## Na2KAlF6 (Fm-3m)
DFT (PBEsol) results
calculated band gap: 5.32 eV